Relaxed structures from a DFT study of these cases:
- N on O's site with added H near the interface of amorphous Al2O3 on amorphous InGa3Zn2O8
- N on O's site near the interface of amorphous Al2O3 on amorphous InGa3Zn2O8

They can include metastable forms and reference structures, such as a clean host or a free molecule. Learned potentials proposed many of the starting structures, and made any amorphous part.

A periodic cell (Al52Ga30HIn10NO157Zn20), relaxed in r2SCAN:
271
Lattice="11 0 0 0 11 0 0 0 25.3497" pbc="T T T"
Ga 8.353 3.911 0.212
O 7.858 9.377 0.224
O 0.281 9.899 0.279
In 2.5 3.903 0.434
Zn 7.566 0.328 0.709
Zn 3.587 0.69 0.689
O 5.583 7.201 0.709
Ga 5.533 5.239 0.947
Ga 9.581 9.092 0.927
Ga 3.439 7.344 0.997
O 8.938 5.471 1.149
O 5.771 3.201 1.189
O 3.676 5.469 1.154
O 1.513 7.724 1.197
In 10.98 6.188 1.263
O 8.984 2.836 1.588
O 2.978 2.299 1.686
Zn 10.929 2.856 1.712
O 3.299 10.111 1.735
O 0.365 0.975 1.756
Zn 1.449 9.706 1.897
O 8.997 10.558 2.126
O 6.287 0.363 2.186
O 0.776 4.462 2.34
O 9.878 7.809 2.338
Ga 6.064 2.114 2.599
Zn 8.303 6.447 2.745
O 6.027 5.527 2.774
O 3.934 7.826 2.775
O 7.252 8.03 3.06
Ga 10.309 0.36 3.166
Zn 8.698 3.763 3.217
Ga 5.628 7.303 3.317
Ga 2.849 2.018 3.471
Ga 3.87 9.87 3.453
In 7.311 10.034 3.48
O 0.414 9.834 3.618
O 4.677 2.562 3.847
O 7.33 2.504 3.883
Zn 4.795 4.598 3.884
O 0.966 6.726 3.874
Ga 10.73 8.078 3.971
O 2.896 0.351 4.148
Ga 1.29 4.821 4.084
O 10.085 1.874 4.25
O 8.767 5.301 4.278
Zn 2.812 7.14 4.319
O 5.443 9.76 4.398
O 1.785 2.956 4.597
O 3.133 5.221 4.648
O 8.736 10.706 4.896
O 2.981 8.911 5.045
Ga 8.383 1.572 5.135
O 5.194 7.22 5.154
Zn 1.639 10.347 5.158
Ga 5.551 2.496 5.527
O 5.983 4.293 5.576
O 10.082 8.036 5.66
Zn 10.794 2.909 5.85
O 0.582 4.731 5.844
O 6.707 1.145 5.973
Ga 4.638 8.834 5.975
In 7.898 5.044 6.199
O 8.816 2.914 6.426
Zn 4.895 5.841 6.405
In 2.499 3.873 6.537
Zn 10.853 6.384 6.624
O 4.137 2.464 6.723
In 9.273 9.647 6.704
O 0.685 10.298 6.775
O 4.628 10.433 6.99
Ga 6.401 10.848 7.249
O 7.24 9.23 7.284
O 1.034 2.47 7.439
O 9.284 5.782 7.479
O 1.411 7.137 7.518
O 6.422 6.027 7.612
O 3.712 5.103 7.716
O 4.315 8.069 7.807
Zn 1.601 0.62 7.854
Ga 0.985 8.812 7.937
O 9.071 0.351 7.997
Ga 4.571 1.988 8.437
In 8.204 2.265 8.408
O 6.266 1.205 8.576
O 10.221 9.004 8.612
Zn 2.981 6.679 8.686
Ga 3.994 9.798 8.694
In 6.29 7.83 8.782
O 3.321 0.76 8.873
Ga 5.61 4.852 8.97
O 7.274 4.016 9.076
O 2.174 9.588 9.068
Ga 0.478 2.757 9.234
Zn 8.955 5.181 9.262
O 9.761 3.267 9.481
O 0.438 0.882 9.72
O 4.626 3.333 9.678
Ga 9.798 10.903 9.707
O 1.738 3.956 9.8
O 5.572 9.715 9.765
O 5.106 6.316 9.964
O 7.914 7.271 9.969
Ga 9.623 7.926 10.012
O 10.331 6.287 10.289
Zn 6.558 0.347 10.375
Zn 2.277 0.177 10.477
O 8.403 1.023 10.458
O 2.497 6.84 10.595
Ga 3.173 3.367 10.837
O 9.807 9.504 11.063
In 0.994 5.492 11.193
O 3.304 9.832 11.492
In 9.185 2.645 11.601
Zn 7.556 6.289 11.65
Ga 4.116 6.584 11.603
N 2.599 1.757 11.669
O 5.564 1.045 11.911
O 0.003 3.613 11.914
O 3.493 4.759 12.031
O 8.185 4.517 12.103
H 3.412 1.39 12.164
O 5.855 7.025 12.348
Zn 4.932 10.233 12.304
Ga 2.22 9.02 12.688
O 10.293 1.135 12.826
Ga 1.124 1.41 12.84
Ga 9.786 9.081 12.881
O 8.404 7.834 12.969
O 0.537 8.272 13.064
O 3.367 7.618 13.153
Ga 6.186 1.962 13.336
O 0.752 5.582 13.333
O 1.672 10.702 13.53
O 8.031 2.17 13.585
O 5.977 3.746 13.647
Al 0.074 4.01 13.639
Ga 6.678 8.113 13.581
Zn 4.101 4.247 13.732
O 6.27 9.957 13.703
Al 7.838 4.134 13.796
O 1.218 2.747 14.083
Al 0.69 6.989 14.318
O 9.636 10.036 14.443
Ga 9.42 0.979 14.552
O 9.555 4.061 14.566
O 7.471 5.633 14.774
O 5.454 1.387 15.014
Al 3.697 7.495 14.954
O 4.179 5.716 15.072
O 5.754 7.603 15.142
O 3.327 9.318 15.164
Al 1.945 10.457 15.245
O 10.297 7.265 15.333
Al 6.367 10.867 15.263
O 2.042 6.793 15.386
O 3.266 3.44 15.469
Al 5.863 5.77 15.651
Al 8.744 6.487 15.748
O 7.969 0.383 15.829
Al 1.417 2.508 15.847
O 10.498 1.891 15.906
Al 2.523 5.105 15.902
Al 9.926 8.988 15.924
O 2.284 0.973 16.008
Al 4.761 2.7 16.125
O 0.832 4.262 16.122
O 8.252 8.226 16.093
O 0.616 9.655 16.111
Al 9.85 3.579 16.38
O 5.828 4.105 16.475
O 5.723 9.814 16.494
Al 6.589 8.222 16.756
Al 4.065 9.385 16.804
O 8.127 2.851 16.931
O 8.997 5.167 16.925
O 4.062 7.662 17.025
O 6.711 6.369 17.187
Al 8.002 1.183 17.434
Al 7.347 4.38 17.376
O 4.36 1.923 17.624
O 2.681 5.285 17.645
O 2.869 10.221 17.652
O 1.584 2.521 17.808
Al 1.123 9.611 17.842
Al 2.72 1.041 17.932
O 10.343 3.458 18.224
Al 2.902 6.963 18.164
O 10.236 9.096 18.185
O 6.584 0.6 18.318
Al 1.218 4.337 18.257
O 1.452 7.948 18.264
O 9.395 0.796 18.462
O 6.892 8.542 18.473
O 0.915 0.208 18.625
Al 10.953 1.802 18.569
O 0.162 5.733 18.575
Al 7.299 6.83 18.939
Al 9.52 5.045 18.974
Al 10.794 7.426 18.982
O 7.564 4.759 19.091
O 9.038 6.849 19.102
Al 5.195 1.552 19.193
Al 6.431 10.062 19.41
Al 9.511 10.256 19.373
O 4.759 9.357 19.62
O 3.461 0.944 19.661
O 3.52 6.809 19.788
O 1.919 4.255 20.043
O 6.018 2.9 20.122
O 6.011 6.436 20.09
O 8.016 10.089 20.241
O 0.503 1.902 20.284
Al 1.026 0.159 20.51
Al 6.194 4.691 20.524
O 5.766 0.455 20.616
Al 4.953 7.833 20.627
O 2.148 9.751 20.592
O 9.85 4.697 20.696
O 0.238 7.487 20.698
Al 3.832 10.473 20.677
Al 2.99 5.484 20.803
O 10.48 10.341 20.813
Al 1.366 3.051 21.234
O 4.422 4.592 21.373
Al 6.628 1.805 21.478
Al 1.787 8.15 21.541
Al 0.115 5.818 21.562
O 6.304 8.603 21.577
O 1.877 6.254 21.932
O 3.653 8.229 21.882
Al 7.67 9.571 21.904
O 8.307 2.345 21.965
O 7.24 4.88 22.027
Al 8.919 4.203 22.146
O 2.744 2.448 22.242
O 1.071 0.397 22.304
O 0.505 4.003 22.408
O 3.979 10.94 22.483
Al 10.683 10.177 22.622
Al 4.184 3.394 22.658
O 9.154 9.056 22.74
O 7.165 0.111 22.846
O 5.679 2.459 22.837
O 9.845 6.029 22.793
O 0.877 8.822 23.046
Al 2.548 0.833 23.053
Al 6.629 5.78 23.436
O 5.054 6.397 23.406
Al 8.51 1.374 23.464
Al 4.272 7.922 23.477
Al 5.437 10.817 23.528
Al 9.307 7.472 23.567
O 10.002 0.481 23.896
O 9.309 3.745 23.93
O 7.629 7.122 24.042
Al 0.074 3.976 24.078
O 5.449 9.152 24.134
O 4.081 3.495 24.419
O 2.95 8.028 24.638
O 2.15 0.567 24.711
Al 5.738 2.604 24.762
O 6.683 4.594 24.816
Al 1.122 8.389 24.789
O 5.153 0.875 24.905
O 7.56 1.925 24.866
O 0.953 5.177 25.01
O 10.326 7.706 25.006
O 0.552 2.606 25.09
Al 6.638 8.213 25.07
Al 0.439 0.76 25.24

A periodic cell (Al52Ga30HIn10NO157Zn20, charge +2, net moment 2 μB), relaxed in r2SCAN:
271
Lattice="11 0 0 0 11 0 0 0 25.3497" pbc="T T T"
Ga 8.361 3.866 0.231
O 7.895 9.412 0.187
O 0.264 9.914 0.282
In 2.462 3.874 0.452
O 5.598 7.084 0.459
Zn 7.619 0.361 0.723
Zn 3.585 0.676 0.683
Ga 5.484 5.136 0.95
Ga 9.586 9.084 0.932
Ga 3.293 7.299 1.022
O 8.93 5.442 1.13
O 5.776 3.178 1.213
O 3.642 5.457 1.151
In 10.947 6.17 1.242
O 1.447 7.73 1.205
O 8.957 2.798 1.631
O 2.98 2.277 1.689
Zn 10.903 2.837 1.745
O 3.272 10.096 1.72
O 0.356 0.958 1.791
Zn 1.411 9.79 1.915
O 8.998 10.553 2.125
O 6.284 0.343 2.154
O 0.775 4.446 2.318
O 9.842 7.788 2.338
Ga 6.041 2.072 2.621
O 5.985 5.536 2.74
Zn 8.269 6.403 2.725
O 3.953 7.792 2.718
O 7.18 8.017 2.834
Ga 10.276 0.355 3.213
Zn 8.667 3.685 3.285
Ga 5.618 7.294 3.362
Ga 3.859 9.858 3.428
In 7.307 9.997 3.426
Ga 2.832 1.996 3.474
O 0.385 9.819 3.638
O 0.962 6.709 3.843
O 7.28 2.433 3.947
O 4.658 2.531 3.856
Zn 4.803 4.565 3.893
Ga 10.72 8.051 3.961
O 2.882 0.324 4.143
Ga 1.278 4.807 4.064
O 10.024 1.872 4.297
O 8.691 5.271 4.281
Zn 2.801 7.124 4.282
O 5.449 9.692 4.33
O 1.763 2.947 4.582
O 3.131 5.216 4.639
O 8.712 10.666 4.87
O 3.003 8.88 5.007
Ga 8.336 1.514 5.217
O 5.244 7.194 5.172
Zn 1.646 10.302 5.163
Ga 5.542 2.438 5.54
O 5.944 4.257 5.586
O 10.062 7.974 5.651
O 0.547 4.727 5.816
Zn 10.714 2.943 5.876
Ga 4.678 8.832 5.945
O 6.688 1.111 6.095
In 7.851 5.004 6.218
Zn 4.836 5.81 6.396
O 8.768 2.883 6.5
In 2.466 3.855 6.504
Zn 10.8 6.336 6.648
O 4.088 2.446 6.697
In 9.175 9.565 6.662
O 0.641 10.264 6.755
O 4.619 10.422 6.943
O 7.154 9.125 7.18
Ga 6.391 10.788 7.408
O 0.975 2.508 7.463
O 9.246 5.7 7.523
O 6.357 5.969 7.631
O 1.323 7.08 7.615
O 3.64 5.087 7.719
O 4.264 8.035 7.745
Zn 1.484 0.627 7.82
Ga 0.908 8.788 7.919
O 8.844 0.264 7.988
Ga 4.476 1.924 8.402
In 8.073 2.226 8.475
O 10.13 8.97 8.572
Ga 3.921 9.769 8.612
O 6.159 1.19 8.679
Zn 2.979 6.719 8.665
In 6.247 7.796 8.739
O 3.213 0.689 8.796
Ga 5.518 4.816 8.959
O 2.124 9.469 9.082
Ga 0.379 2.72 9.235
O 7.183 3.992 9.156
Zn 8.842 5.14 9.31
O 5.576 9.707 9.543
O 0.296 0.822 9.62
O 9.663 3.177 9.627
O 4.514 3.301 9.623
Ga 9.665 10.83 9.661
O 1.576 3.944 9.946
O 4.913 6.301 9.915
O 7.859 7.223 9.948
Ga 9.562 7.894 9.986
Zn 2.214 0.072 10.438
O 10.249 6.258 10.363
Zn 6.292 0.26 10.529
O 8.245 0.88 10.5
O 2.392 6.976 10.749
Ga 3.143 3.336 10.832
O 9.802 9.462 11.032
In 0.941 5.508 11.24
N 2.297 1.761 11.409
O 3.27 9.771 11.42
In 9.118 2.389 11.663
Zn 7.663 6.359 11.729
Ga 4.25 6.476 11.667
O 5.299 1.045 12.021
O 3.496 4.716 12.019
Ga 2.235 8.417 12.003
H 9.779 4.468 12.113
O 8.249 4.561 12.134
O 10.622 3.883 12.156
O 5.928 6.982 12.353
O 10.342 1.052 12.844
Ga 1.179 1.34 12.878
Ga 9.807 9.114 12.867
Zn 4.206 10.584 12.898
O 8.364 7.934 12.97
O 0.609 8.345 12.989
O 3.452 7.521 13.106
Ga 6.135 1.946 13.345
O 0.82 5.658 13.349
O 8.013 2.13 13.548
Ga 6.6 8.248 13.526
O 2.128 10.921 13.528
O 5.993 3.748 13.62
Zn 4.116 4.237 13.745
O 6.119 10.043 13.749
Al 7.818 4.149 13.811
O 1.261 2.758 13.988
Al 0.154 4.135 13.966
Al 0.762 7.107 14.301
O 9.678 10.036 14.462
Ga 9.442 0.955 14.593
O 9.492 4.077 14.629
O 7.471 5.65 14.785
Al 3.75 7.533 14.915
O 5.455 1.425 15.062
O 4.192 5.734 15.056
O 5.771 7.638 15.131
O 3.466 9.347 15.156
Al 2.069 10.467 15.205
O 10.332 7.288 15.285
Al 6.365 10.896 15.302
O 2.092 6.883 15.384
O 3.27 3.461 15.466
Al 5.871 5.816 15.651
Al 8.78 6.498 15.717
O 7.983 0.418 15.839
Al 1.481 2.545 15.787
O 0.828 4.331 15.8
O 10.514 1.931 15.888
Al 2.53 5.167 15.864
O 2.29 0.991 16.039
Al 9.976 8.992 15.96
O 0.71 9.646 16.035
O 8.299 8.221 16.11
Al 4.767 2.742 16.151
Al 9.777 3.574 16.407
O 5.825 4.147 16.476
O 5.781 9.833 16.555
Al 6.641 8.237 16.758
Al 4.126 9.375 16.83
O 9.007 5.207 16.95
O 8.105 2.891 16.962
O 4.097 7.658 17.053
O 6.712 6.39 17.205
Al 8.001 1.218 17.445
Al 7.333 4.447 17.389
O 4.355 1.977 17.647
O 2.633 5.298 17.614
O 2.924 10.236 17.645
O 1.595 2.612 17.75
Al 1.178 9.637 17.781
Al 2.724 1.069 17.908
O 10.256 9.135 18.097
O 10.368 3.492 18.194
Al 2.91 6.973 18.162
O 6.584 0.657 18.331
O 1.467 7.979 18.258
O 9.416 0.822 18.439
Al 1.283 4.349 18.395
Al 10.975 1.827 18.524
O 6.925 8.566 18.485
O 0.961 0.242 18.57
O 0.205 5.742 18.611
Al 9.537 5.077 18.96
Al 7.325 6.861 18.952
Al 10.825 7.453 18.973
O 7.575 4.796 19.111
O 9.071 6.886 19.097
Al 5.183 1.606 19.205
Al 9.523 10.271 19.336
Al 6.447 10.104 19.379
O 4.789 9.382 19.641
O 3.442 0.983 19.663
O 3.528 6.81 19.789
O 1.999 4.251 20.1
O 6.034 6.471 20.111
O 0.549 1.929 20.232
O 5.983 2.955 20.155
O 8.027 10.126 20.227
Al 1.075 0.175 20.465
Al 6.228 4.733 20.545
O 5.752 0.493 20.615
Al 4.974 7.862 20.629
O 2.202 9.759 20.611
O 9.863 4.716 20.68
O 0.253 7.517 20.694
Al 3.87 10.533 20.668
O 10.524 10.349 20.754
Al 3.017 5.527 20.864
Al 1.387 3.031 21.263
Al 6.631 1.833 21.485
O 4.463 4.707 21.516
Al 0.114 5.837 21.546
Al 1.794 8.165 21.547
O 6.312 8.611 21.63
O 8.312 2.377 21.95
O 3.681 8.141 21.922
Al 7.682 9.6 21.888
O 1.857 6.267 21.953
Al 8.95 4.22 22.143
O 7.258 4.912 22.053
O 1.085 0.44 22.26
O 2.773 2.459 22.27
O 0.486 3.979 22.405
O 3.988 10.926 22.491
Al 10.701 10.214 22.581
Al 4.198 3.409 22.701
O 9.178 9.085 22.701
O 7.18 0.144 22.829
O 9.854 6.029 22.783
O 5.684 2.462 22.855
O 0.888 8.86 23.042
Al 2.555 0.829 23.053
Al 8.534 1.412 23.453
Al 6.7 5.766 23.495
Al 9.347 7.502 23.523
Al 4.259 8.027 23.545
Al 5.462 10.867 23.523
O 5.091 6.464 23.653
O 10.021 0.507 23.87
O 9.308 3.735 23.934
O 7.673 7.146 24.005
Al 0.073 3.973 24.081
O 5.467 9.207 24.163
O 4.103 3.533 24.458
O 2.135 0.568 24.706
O 2.925 8.06 24.673
Al 5.752 2.605 24.774
O 6.689 4.555 24.825
Al 1.092 8.422 24.793
O 5.143 0.897 24.905
O 7.576 1.933 24.867
O 0.955 5.178 24.998
O 10.325 7.717 24.988
Al 6.705 8.257 25.011
O 0.537 2.61 25.119
Al 0.428 0.766 25.245

A periodic cell (Al52Ga30HIn10NO157Zn20), relaxed in r2SCAN:
271
Lattice="11 0 0 0 11 0 0 0 25.3497" pbc="T T T"
Ga 8.367 3.899 0.249
O 7.887 9.376 0.225
O 0.29 9.899 0.295
In 2.514 3.89 0.479
Zn 7.634 0.341 0.717
Zn 3.598 0.657 0.692
O 5.597 7.203 0.696
Ga 9.602 9.067 0.943
Ga 5.544 5.236 0.964
Ga 3.453 7.349 0.999
O 3.691 5.472 1.146
O 5.799 3.179 1.213
O 8.977 5.452 1.154
O 1.528 7.721 1.189
In 0.012 6.173 1.263
O 8.983 2.803 1.623
O 2.994 2.262 1.698
Zn 10.93 2.839 1.736
O 3.304 10.062 1.713
O 0.368 0.959 1.808
Zn 1.445 9.703 1.927
O 6.306 0.331 2.144
O 9.027 10.543 2.136
O 0.822 4.431 2.331
O 9.899 7.771 2.335
Ga 6.071 2.065 2.616
O 6.032 5.497 2.786
Zn 8.323 6.352 2.784
O 3.957 7.791 2.782
O 7.296 7.968 3.058
Ga 10.31 0.339 3.234
Zn 8.728 3.609 3.326
Ga 5.656 7.276 3.34
Ga 3.868 9.806 3.441
In 7.325 9.99 3.431
Ga 2.853 1.971 3.489
O 0.413 9.79 3.646
O 7.322 2.373 3.946
O 4.685 2.49 3.863
Zn 4.824 4.53 3.908
O 0.995 6.682 3.869
Ga 10.75 8.023 3.972
O 2.88 0.286 4.124
Ga 1.313 4.767 4.094
O 8.744 5.194 4.325
Zn 2.842 7.099 4.338
O 5.468 9.7 4.327
O 10.043 1.839 4.353
O 1.789 2.911 4.611
O 3.152 5.181 4.649
O 8.729 10.624 4.891
O 3.043 8.864 5.059
O 5.25 7.164 5.17
Zn 1.68 10.268 5.191
Ga 8.34 1.463 5.254
Ga 5.534 2.379 5.566
O 5.969 4.194 5.6
O 10.039 7.891 5.635
O 0.551 4.679 5.836
Zn 10.722 2.901 6.009
Ga 4.77 8.826 5.959
O 6.69 1.066 6.111
In 7.859 4.951 6.243
Zn 4.851 5.772 6.387
O 8.781 2.812 6.567
In 2.442 3.809 6.584
In 9.086 9.433 6.634
O 4.077 2.414 6.707
Zn 10.799 6.284 6.659
O 0.602 10.213 6.731
O 4.668 10.409 6.963
O 7.05 9.009 7.093
Ga 6.455 10.755 7.495
O 1.005 2.506 7.61
O 9.245 5.658 7.555
O 1.285 7.065 7.63
O 3.65 5.076 7.699
O 6.36 5.89 7.655
Zn 1.383 0.602 7.817
O 4.25 8.008 7.764
Ga 0.876 8.777 7.934
O 8.57 0.101 8.002
Ga 4.441 1.89 8.417
In 8.1 2.184 8.541
O 10.064 8.906 8.541
Zn 2.944 6.668 8.644
Ga 3.9 9.763 8.595
O 6.136 1.219 8.706
In 6.194 7.749 8.731
O 3.185 0.64 8.777
Ga 5.551 4.763 9.002
O 2.112 9.421 9.089
O 7.233 3.956 9.246
Zn 8.954 5.013 9.334
O 0.159 0.615 9.465
O 5.59 9.718 9.514
Ga 0.582 2.618 9.556
O 4.481 3.285 9.63
Ga 9.555 10.743 9.638
O 9.763 3.087 9.684
O 1.615 4.283 9.766
O 4.92 6.252 9.935
O 7.776 7.265 9.978
Ga 9.487 7.861 9.966
Zn 2.128 0.119 10.408
O 10.173 6.252 10.414
Zn 6.249 0.272 10.534
O 8.21 0.87 10.515
Ga 3.013 3.422 10.745
O 2.415 7.033 10.763
N 1.821 1.975 11.035
O 9.723 9.414 11.029
In 0.929 5.583 11.223
O 3.233 9.861 11.407
In 9.112 2.395 11.665
Zn 7.613 6.345 11.708
Ga 4.218 6.481 11.665
O 5.283 1.08 12.032
O 3.475 4.72 12.02
Ga 2.245 8.474 11.984
H 9.769 4.505 12.109
O 8.216 4.564 12.137
O 10.609 3.929 12.157
O 5.896 6.986 12.368
Ga 1.171 1.449 12.721
O 10.329 1.081 12.851
Ga 9.776 9.103 12.861
Zn 4.154 10.673 12.892
O 8.349 7.909 13.005
O 0.613 8.4 12.988
O 3.441 7.57 13.11
Ga 6.131 1.968 13.349
O 0.812 5.706 13.338
O 2.146 0.073 13.491
Ga 6.583 8.262 13.518
O 8.004 2.155 13.559
O 5.981 3.765 13.646
Zn 4.1 4.245 13.73
O 6.132 10.064 13.74
Al 7.811 4.163 13.813
O 1.28 2.798 13.938
Al 0.158 4.171 13.941
Al 0.767 7.153 14.29
O 9.656 10.046 14.449
Ga 9.452 0.972 14.579
O 9.495 4.111 14.623
O 7.462 5.662 14.79
Al 3.743 7.568 14.913
O 4.18 5.757 15.046
O 5.458 1.437 15.069
O 5.762 7.657 15.132
O 3.444 9.398 15.138
Al 2.052 10.532 15.148
O 10.334 7.32 15.276
Al 6.376 10.908 15.293
O 2.086 6.913 15.383
O 3.272 3.479 15.463
Al 5.86 5.836 15.645
Al 1.485 2.568 15.746
Al 8.781 6.52 15.695
O 7.99 0.436 15.841
O 0.837 4.352 15.775
Al 2.53 5.192 15.85
O 10.524 1.963 15.866
O 2.292 1.022 16.035
Al 9.968 9.02 15.952
O 0.705 9.696 16.007
Al 4.769 2.759 16.15
O 8.295 8.235 16.114
Al 9.773 3.596 16.394
O 5.818 4.168 16.479
O 5.779 9.847 16.541
Al 6.637 8.255 16.765
Al 4.117 9.418 16.818
O 9.002 5.233 16.936
O 8.101 2.91 16.957
O 4.074 7.695 17.028
O 6.694 6.408 17.206
Al 7.331 4.473 17.38
Al 7.989 1.234 17.45
O 4.365 1.994 17.648
O 2.625 5.324 17.601
O 2.918 10.271 17.641
O 1.595 2.639 17.742
Al 1.18 9.675 17.755
Al 2.729 1.099 17.907
Al 2.897 7.003 18.145
O 10.253 9.167 18.076
O 10.37 3.52 18.179
O 1.458 8.012 18.236
O 6.588 0.645 18.337
O 9.423 0.859 18.426
Al 1.268 4.376 18.378
Al 10.982 1.857 18.514
O 6.921 8.573 18.494
O 0.951 0.269 18.562
O 0.193 5.775 18.574
Al 9.534 5.105 18.958
Al 7.318 6.868 18.96
Al 10.823 7.48 18.964
O 7.583 4.822 19.099
O 9.069 6.913 19.101
Al 5.202 1.596 19.206
Al 9.539 10.311 19.324
Al 6.442 10.079 19.444
O 4.75 9.395 19.589
O 3.448 0.999 19.661
O 3.518 6.82 19.768
O 6.045 2.934 20.133
O 1.954 4.282 20.088
O 6.022 6.469 20.109
O 0.542 1.95 20.229
O 8.058 10.179 20.221
Al 1.069 0.201 20.465
Al 6.215 4.724 20.549
O 5.752 0.488 20.622
Al 4.96 7.875 20.6
O 2.18 9.787 20.586
O 9.878 4.734 20.673
O 0.272 7.528 20.68
Al 3.856 10.527 20.664
Al 3.021 5.527 20.841
O 10.528 10.361 20.755
Al 1.377 3.054 21.263
O 4.441 4.615 21.394
Al 6.65 1.829 21.492
Al 1.81 8.193 21.538
O 6.331 8.704 21.48
Al 0.124 5.859 21.552
O 1.878 6.282 21.946
O 3.677 8.228 21.874
Al 7.709 9.627 21.878
O 8.337 2.373 21.962
O 7.273 4.9 22.038
Al 8.965 4.239 22.151
O 1.083 0.458 22.261
O 2.76 2.478 22.267
O 0.475 3.994 22.414
O 3.985 10.954 22.48
Al 10.711 10.216 22.589
Al 4.205 3.417 22.686
O 9.183 9.081 22.706
O 7.183 0.148 22.828
O 5.701 2.484 22.849
O 9.845 6.055 22.768
O 0.907 8.872 23.039
Al 2.557 0.847 23.056
O 5.086 6.408 23.384
Al 8.541 1.411 23.466
Al 6.656 5.78 23.458
Al 4.288 7.922 23.477
Al 5.453 10.828 23.517
Al 9.322 7.5 23.555
O 10.024 0.492 23.881
O 9.319 3.757 23.949
O 7.648 7.141 24.032
Al 0.088 3.953 24.1
O 5.483 9.154 24.101
O 4.098 3.5 24.446
O 2.965 8.033 24.63
O 2.148 0.556 24.707
Al 5.75 2.599 24.784
O 6.7 4.6 24.841
Al 1.139 8.407 24.788
O 5.152 0.876 24.892
O 7.582 1.93 24.872
O 0.978 5.155 25.01
O 10.352 7.711 24.986
O 0.545 2.585 25.119
Al 6.657 8.222 25.071
Al 0.448 0.747 25.273
